Calculated properties

PBE run on MnRbCl4 in Pm finished: largest atomic moment = 3.78 μB, magnetisation = 0.27 T, lead of parallel spins over the best other order = 4 meV per magnetic atom
r2SCAN+U run on FeZnNaF6 in P-31c finished: largest atomic moment = 4.12 μB, magnetisation = 0.00 T, lead of parallel spins over the best other order = -3.3 meV per magnetic atom